At the PBEsol level, the band of the O-H stretch of hydrogen-bonded OH bonded to Hf and Si (one mode per cell) at the reacting site after the step O-HfI3* + H → O-HfI2* + HI (earlier: HfI4 binds at O-H and loses I as HI) on (101)-oriented alpha-cristobalite SiO<sub>2</sub> with 4.9 Q3 Si-OH surface sites per nm² (1.6 nm² surface cell) (remark: not checked against measurements; the product may have lower forms) shows an I<sub>IR</sub> per cell (E ⊥ surface) of 8.4 km/mol.